Q: What does r²SCAN give for MgTa44B90 (No. 12)?
A: The calculated density is 12.09 g cm⁻³, the energy above the convex hull of competing phases is 61 meV atom⁻¹, the cohesive energy is 7.41 eV per atom and the DOS(E_F) is 0.29 per eV per atom.

Task: estimate the r²SCAN result for bismuth ruthenium oxide pyrochlore (spin-restricted).
Answer: ΔE_f -1.21 eV per atom

Task: estimate the r²SCAN result for Ca3Nb3B12F (No. 189) (spin-restricted).
Answer: calculated density 4.55 g cm⁻³, cohesive energy 5.94 eV per atom and DOS(E_F) 0.325 per eV per atom

Task: estimate the DD-r2SCANH with spin-orbit coupling result for BaSn3O4 (No. 190).
Answer: theoretical E_gap 3.12 eV

Task: estimate the r2SCAN+U result for Cu2CoO3 (Pmmn).
Answer: calculated density 6.42 g cm⁻³ and energy above the convex hull of competing phases 46 meV atom⁻¹

Q: What does HSE06 give for ZnAl2GeN4 (I-42m)?
A: The theoretical E_g (direct) is 4.25 eV, the calculated density is 4.75 g cm⁻³ and the energy above the convex hull of competing phases is 13 meV atom⁻¹.

Q: What does r²SCAN give for the Au2InAl(0 0 1) surface (No. 11)?
A: The surface energy σ is 0.65 J/m^2.

Task: estimate the r2SCAN+rVV10 result for LiPr2(CN2)2F3 (No. 15) (remark: 4f moments left out).
Answer: magnetization M 0.00 μ_B/atom